harmonic transition-state theory on r2SCAN+rVV10//rev-vdW-DF2 gives the reaction CH2CHCC* → CHCHCC* + H* on Ru(10-15) (remark: the same calculation in rev-vdW-DF2 missed its lab check on barriers) a 200 °C forward rate constant, log10(k/s⁻¹) of 8.5, a 300 °C forward rate constant, log10(k/s⁻¹) of 9.3, a 400 °C forward rate constant, log10(k/s⁻¹) of 9.9 and a log10 of the backward rate constant in site⁻¹ s⁻¹ at 300 °C and unit coverages of 7.6.

harmonic transition-state theory on r2SCAN+rVV10//rev-vdW-DF2 gives CHCCH* → CHC* + CH* on Ir(111) (remark: the same calculation in rev-vdW-DF2 missed its lab check on barriers) a 200 °C forward rate constant, log10(k/s⁻¹) of 0.0, a 300 °C forward rate constant, log10(k/s⁻¹) of 2.3, a 400 °C forward rate constant, log10(k/s⁻¹) of 3.9 and a log10 of the backward rate constant in site⁻¹ s⁻¹ at 300 °C and unit coverages of -0.3.

harmonic transition-state theory on r2SCAN+rVV10//rev-vdW-DF2 gives the reaction Mo((CH3)3CN)2(N(CH3)2)2* → Mo((CH3)3CN)(N(CH3)2)2* + (CH3)3CN* on Mo(110) precovered with 9.1 H per nm² (1.75 nm² cell) (remark: the same calculation in rev-vdW-DF2 missed its lab check on clean surfaces' barriers; may be too fast, as any rise to the separated fragments isn't counted) a 200 °C forward rate constant, log10(k/s⁻¹) of 7.2, a 300 °C forward rate constant, log10(k/s⁻¹) of 8.3, a 400 °C forward rate constant, log10(k/s⁻¹) of 9.1 and a log10(reaction probability per collision from the gas) at 300 °C, site blocking by the layer ignored of 0.0.

harmonic transition-state theory on rev-vdW-DF2 predicts that Rh(acac)3* → Rh(acac)2* + acac* on H-precovered Rh(111) (7.6 H/nm²) (1.57 nm² cell, acac: acetylacetonate) (remark: this method missed its lab check on clean surfaces' barriers; no saddle, and the path may rise further; may be too fast, as any rise to the separated fragments isn't counted) has a 200 °C forward rate constant, log10(k/s⁻¹) of 0.1, a 300 °C forward rate constant, log10(k/s⁻¹) of 2.5 and a 400 °C forward rate constant, log10(k/s⁻¹) of 4.1.